{"compound": "low-density non-crystalline InGaZnO4 (mass density 5.53 g/cm³)", "system": "O atom (bonded to 2 In and 2 Ga; 3.66 Å from the defect) at interstitial H (charge +1; as a hydroxyl; nearest metals In at 2.6 Å, In at 2.6 Å, Zn at 2.8 Å, Ga at 3.0 Å and Ga at 3.0 Å)", "method": "HSE06 on r2SCAN geometries", "remark": "such values missed their lab check; a learned potential made the glass", "quadrupole coupling C_Q of ¹⁷O [MHz]": 1.53}